According to DFT-r2SCAN, substitutional titanium (Ti_Al) with additional hydrogen near the a-Al2O3/a-InGaZnO4 heterointerface (in the amorphous Al2O3, 1.3 Å away from interface 1) (remark: one site in one model; shallow levels aren't counted; the passivant doesn't stay bonded at the defect; its depth differs with its charge) has a q for E_VBM ≤ EF ≤ E_CBM in a-InGaZnO4 of 2 e.
According to DFT-r2SCAN, near-interface Sn_Ga in a-SiO2/a-InGaZnO4 (model 2) (4-coordinated site (all O) in amorphous InGaZnO4, 3.9 Å away from interface 1) (remark: one site in one model; shallow levels aren't counted) has a q for E_VBM ≤ EF ≤ E_CBM in a-InGaZnO4 of 1 e.
At the HISS level, Hf on Ga's site near the interface of amorphous HfO2 on amorphous InGaZnO4 (2.2 Å into the amorphous InGaZnO4 from interface 1, at a site bonded to 5 O) (remark: one site in one model; shallow levels aren't counted) shows a q for E_VBM ≤ EF ≤ E_CBM in a-InGaZnO4 of 1 e.